Calculated properties

formula  symmetry  method  remark  result  experimental value
NiMnFeF6  P312  r²SCAN+U  -  V/N 12 Å³/atom  -
KNdO$_{2}$  R$\bar{3}$m  DFT-r2SCAN  4f moments left out  magnetization M 0.0 μB per atom  -
RbAlSiO4  P63  DFT-PBE  -  mass density 3.10 g/cc; ΔE vs. competing phases 7 meV per atom; atomization energy per atom 5.80 eV/atom  RbAlSiO4 (Pna21): density 3.14 g/cm³
Ir$_{2}$NbSb  Fm$\bar{3}$m  r²SCAN+rVV10  -  mass density 14.74 g/cc; ΔE vs. competing phases 722 meV per atom; atomization energy per atom 6.08 eV/atom; total density of states (TDOS) at E$_{F}$ 1.22 per eV per atom  -
K$_{7}$As$_{3}$  R3m  DFT-HSE06  -  calculated direct gap E$_{g}$^dir 0.36 eV; mass density 2.38 g/cc; ΔE vs. competing phases 36 meV per atom  -
Rb$_{2}$SmScTe$_{4}$  R$\bar{3}$m  r²SCAN+rVV10  -  V/N 36 Å³/atom  -
CaZnGa  P$\bar{6}$m2  DFT-r2SCAN  -  enthalpy of formation -0.5 eV/atom  -
HfCoGe  Pnma  DFT-r2SCAN  -  V/N 15 Å³/atom  -